Calculated properties

O_i near the SiO2/4H-SiC(1-100) interface (0.1 Å into the amorphous SiO2 from interface 2, bonded to 3 Si at charge +2, bonded to 2 Si at charge -2, Fermi level at the VBM of 4H-SiC, against O2 molecules) was studied in HSE06 hybrid DFT (remark: one site in one model; its rebonding leaves an atom further out short of a bond; not checked against measurements), where its formation energy (charge -1) equals 2.11 eV.

the 180° domain wall on (11-20) in wurtzite Al0.667Mg0.167Hf0.167N (the armchair inversion boundary, one random arrangement of 240 sites) was studied in r2SCAN+rVV10, where its mean bond length of Al (inside a domain) equals 1.909 Å, its mean bond length of Mg (inside a domain) equals 2.060 Å, its mean bond length of Hf (inside a domain) equals 2.042 Å, its mean bond length of Al (at the wall) equals 1.904 Å, its mean bond length of Mg (at the wall) equals 2.055 Å and its mean bond length of Hf (at the wall) equals 2.046 Å.